r²SCAN on HSE06 geometries run on zinc-blende GaP [F-43m], Si on Ga's site next to a vacancy of P, charge +1, spin 1/2, about Cs symmetry, nucleus: P with 1 Si at 2.29 Å and 3 Ga at 2.39 Å, 2.29 Å from the atom with the most spin, mean of 2 alike (remark: this charge is never the stable one) finished: site spin magnetisation (Voronoi-cell integration) = 0.047 electrons